Task: estimate the r2SCAN result for the Pt_Si + Si_Pt antisite pair in Pt6Si5 (P2_1/m) (charge: 0).
Answer: energy cost of swapping two nearby atoms 2.00 eV

Q: What does r2SCAN with HSE06 band edges give for B_O in ZrO2 (Pca2_1) (Wyckoff position 4a at (0.23, 0.96, 0.75), chemical potentials most favourable to the defect) (remark: further charges may be stable)?
A: The defect formation energy of the +3 charge state for EF at the valence band edge is -6.58 eV, the defect formation energy of the +2 charge state for EF at the valence band edge is -2.68 eV, the defect formation energy of the +1 charge state for EF at the valence band edge is 1.00 eV, the defect formation energy of the -1 charge state for EF at the valence band edge is 9.49 eV, the defect formation energy of the -2 charge state for EF at the valence band edge is 13.66 eV and the defect formation energy of the -3 charge state for EF at the valence band edge is 17.76 eV.

Task: estimate the r2SCAN+U result for a WCoSr2O6(1-10) slab (P-1) (terminated by half a layer of Co over SrO2).
Answer: unoccupied surface-state depth (Ec − Ess) 0.26 eV and scalar surface stress ½ Tr f (positive if tensile) -1.0 N/m

Task: estimate the r2SCAN+U result for a Mn2BaO3(011) slab (Immm) (terminated by half a layer of Ba over O, from the bulk band edges).
Answer: electron affinity (EA) 0.5 eV

Task: estimate the r2SCAN+rVV10 result for neutral Va_S in Sn5Sr3S12 (Ia-3d) (under sulfur-rich conditions).
Answer: defect formation energy 1.0 eV

Task: estimate the HSE06 result for Cl_O in SrBi6O20P4 (P-1) (site multiplicity 2, Wyckoff letter i, coordinates 0.32, 0.91, 0.9) (remark: further charges may be stable).
Answer: (+/−) defect level above the top of the valence band 4.07 eV and (+/−) defect level below the bottom of the conduction band 0.86 eV

Q: What does r2SCAN+rVV10 give for Pt3NiSe8 (R-3m)?
A: The computed Eg is 0.0 eV.

Task: estimate the r2SCAN+rVV10 with HSE06 band edges result for interstitial Se in rock-salt CaSe (Fm-3m).
Answer: (+/0) defect level above the top of the valence band 0.31 eV and (+/0) defect level below the bottom of the conduction band 2.65 eV

Q: What does r2SCAN give for the (001) surface of Sr2FeReO6 (I4/m) (ending in FeReO4 over Sr2O2)?
A: The E_vac − EF is 4.0 eV.

Task: estimate the r2SCAN result for a random alloy of Ca2Ru1.5Sb0.5O7 (Fd-3m).
Answer: mean separation between nearest-neighbor ruthenium and oxygen atoms 1.94 angstrom and mean separation between nearest-neighbor antimony and oxygen atoms 1.98 angstrom

Task: estimate the HSE06 result for the (112) surface of pseudowollastonite (CaSiO3) (C2/c) (ending in O (out of SiO4) over Ca (out of CaSi), O, half a plane of Ca2Si2O4, O, O, Si (out of CaSi), CaO2, SiO3 (out of SiO4) and Ca2SiO2, from the bulk band edges).
Answer: valence band maximum below the vacuum level 8.3 eV

Q: What does r2SCAN give for an inverse spinel SnZn2O4(101) slab (Imma) (terminated by half a layer of Zn over Zn and 4 O)?
A: The unoccupied surface-state depth (Ec − Ess) is 0.16 eV and the scalar surface stress ½ Tr f (positive if tensile) is -1.4 N/m.

Q: What does r2SCAN+rVV10 give for a SnAl2Te(101) slab (I-42d) (terminated by half a layer of Al over Te)?
A: The surface energy γ is 0.8 J/m^2.

Task: estimate the r2SCAN+rVV10 result for a self-trapped hole (STH) in Ruddlesden-Popper ZrBa2S4 (remark: The perfect crystal gains by a distortion that a defect or a carrier set off in another calculation, so it is probably unstable at 0 K, and these numbers are for the undistorted form).
Answer: polaron binding energy 0.03 eV, trap level above the valence band edge 0.90 eV, structural distortion energy ΔE_dist 0.77 eV and activation energy for hopping 0.03 eV

Task: estimate the r2SCAN+rVV10 result for MoNF3 (P-1).
Answer: electron affinity of the monolayer 6.21 eV, layer thickness between outermost atomic planes 5.25 angstrom, bulk interlayer spacing 4.40 angstrom and closest atomic contact between neighboring layers 2.45 angstrom

Q: What does r2SCAN give for the (110) surface of LiBa2Fe2N3 (C2/c) (ending in N over Fe)?
A: The local moment on the iron atoms nearest the surface is 2.57 Bohr magnetons.

Q: What does r2SCAN give for Mg on Hf's site next to interstitial F in monoclinic HfO2 (P21/c) (remark: Mg_Hf–F_i(-1) can rearrange into a lower defect; Mg_Hf–F_i can rearrange into a lower defect)?
A: The metastable (−/2−) defect level above the top of the valence band is 1.33 eV.

Q: What does r2SCAN give for an orthorhombic NaNH2(101) slab (terminated by H over Na, from the bulk band edges)?
A: The valence band maximum below the vacuum level is 4.3 eV.

Task: estimate the HSE06 result for Se_i in BiYSe3 (P2_1/m) (remark: further charges may be stable).
Answer: (4+/3+) defect level above the top of the valence band 0.27 eV, (4+/3+) defect level below the bottom of the conduction band 1.65 eV, (3+/2+) defect level above the top of the valence band 0.39 eV, (3+/2+) defect level below the bottom of the conduction band 1.53 eV, (2+/0) defect level above the top of the valence band 0.44 eV and (2+/0) defect level below the bottom of the conduction band 1.48 eV

Task: estimate the r2SCAN+rVV10 with HSE06 band edges result for As vacancy in ZnInGeAs3 (Cm) (site 2a at 0.51 0 0.23) (remark: further charges may be stable).
Answer: (+/0) defect level above the top of the valence band 0.23 eV and (+/0) defect level below the bottom of the conduction band 0.07 eV

Task: estimate the HSE06 result for a CdCu2SiTeS3(111) slab (Cm) (terminated by Cu over S, from the bulk band edges).
Answer: electron affinity (EA) 4.1 eV

Q: What does r2SCAN give for a GaRh2La2(010) slab (Cmce) (terminated by La over Rh)?
A: The surface energy γ is 0.9 J/m^2.

Task: estimate the r2SCAN+rVV10 result for a Sc5SbTe5(010) slab (C2/m) (terminated by Sc5SbTe5 over Sc5SbTe5).
Answer: E_vac − EF 3.8 eV

Q: What does r2SCAN with HSE06 band edges give for Ru_i in Al2Ru3Si3 (P-1) (at the allowed chemical potentials that minimize its formation energy)?
A: The defect formation energy of the +2 charge state for EF at the valence band edge is 2.65 eV, the defect formation energy of the +1 charge state for EF at the valence band edge is 2.59 eV, the defect formation energy of the 0 charge state for EF at the valence band edge is 2.73 eV, the defect formation energy of the -1 charge state for EF at the valence band edge is 3.08 eV, the defect formation energy of the -3 charge state for EF at the valence band edge is 4.51 eV and the defect formation energy of the -4 charge state for EF at the valence band edge is 5.27 eV.

Task: estimate the r2SCAN with HSE06 band edges result for F_O in PbAs2O6 (P-31m) (at the allowed chemical potentials that minimize its formation energy).
Answer: defect formation energy at mid-gap 0.91 eV

Q: What does r2SCAN with HSE06 band edges give for Va_F in HfRbF5 (Cmce) (16g site at (0.14, 0.21, 0.29))?
A: The number of unpaired electrons (q = +1) is 0.00, the number of unpaired electrons (q = 0) is 1 and the number of unpaired electrons (q = -1) is 0.00.

Q: What does r2SCAN give for Fe2As (P4/nmm)?
A: The ΔEf is 0.0 eV/atom.

Q: What does r2SCAN with HSE06 band edges give for Al_Zn in Zn2GeSiN4 (P2_1) (2a position, fractional coordinates 0.41, 0.5, 0.88, equilibrated with the crystal's decomposition phases)?
A: The defect formation energy of the +1 charge state for EF at the valence band edge is -1.97 eV and the defect formation energy of the 0 charge state for EF at the valence band edge is 2.15 eV.

Task: estimate the r2SCAN with HSE06 band edges result for In on Zn's site in ZnPtF6 (R-3) (remark: further charges may be stable).
Answer: zero-phonon line for hole capture in charge state 0 2.51 eV, relaxation energy for hole capture in charge state 0 1.03 eV, average vibrational quantum for hole capture by a center of charge 0 52 meV, lower limit on the Huang–Rhys factor for hole capture by a center of charge 0 19.7, classical barrier height Eb for nonradiative h⁺ capture at q = 0 0.53 eV and luminescence band maximum for radiative capture of a hole by the defect with charge 0 1.48 eV

Task: estimate the HSE06 result for Br on Se's site in SiSe2 (P21/c) (site 4e at 0.49 0.19 0.73).
Answer: (+/0) defect level above the top of the valence band 2.03 eV, (+/0) defect level below the bottom of the conduction band 1.21 eV, (0/−) defect level above the top of the valence band 2.15 eV and (0/−) defect level below the bottom of the conduction band 1.09 eV

Task: estimate the r2SCAN result for the dilute limit of As doping in L12 Pt3Ti (Pm-3m) (remark: it replaces Ti).
Answer: solution energy at the solubility limit 1.51 eV, solute-induced volume change 2.7 Å³ per solute atom and strongest solute–vacancy binding energy among neighboring sites 0.01 eV

Task: estimate the r2SCAN result for an AlSc3O(001) slab (Cmcm) (terminated by ScAl over Sc and, on the other side, terminated by Sc over O).
Answer: surface energy averaged over both terminations 1.45 J/m^2 and mean direction-averaged surface stress (tensile positive) 2.3 N/m